PET-OMAD-S (machine-learned potential) gives Hf2MoN3 (space group Immm) (remark: without LO-TO splitting) a maximum zone-center phonon frequency (no LO-TO splitting) of 563 1/cm.
PET-OMat-S (machine-learned potential) predicts that Y2Ag (space group I4/mcm) has a formation enthalpy of -0.17 eV per atom.